Calculated properties

Calculations on the gas-phase oxygen transfer Ru(chd)(CO)2 + N2O → RuO(chd)(CO)2 + N2 (chd: 1,3-cyclohexadiene) with ωB97M-V//ωB97X-D3(BJ) (remark: this method missed its lab check on transition metals' reaction enthalpies; a species has a lower, rearranged form) yield a heat of reaction ΔH at 298 K of -112.6 kJ mol⁻¹, a Gibbs free energy of reaction at 100 °C and 1 bar of -115.0 kJ mol⁻¹, a Gibbs free energy of reaction at 200 °C and 1 bar of -115.7 kJ mol⁻¹, a Gibbs free energy of reaction at 300 °C and 1 bar of -116.5 kJ mol⁻¹ and a Gibbs free energy of reaction at 400 °C and 1 bar of -117.4 kJ mol⁻¹.
Calculations on the solution-phase reaction Si(NH₂)(NHSiH₃)₃ + H₂O₂ → NH₃ + Si(OOH)(NHSiH₃)₃ (solvent: water) (undissociated molecules at 1 mol/L in pure water, no explicit solvent) with ωB97M-V/SMD//B3LYP-D4 (remark: checked against only a few measurements) yield a G(products) − G(reactants) at 25 °C of -33.4 kJ mol⁻¹ and a Δ_rE (electronic) of -35.2 kJ mol⁻¹.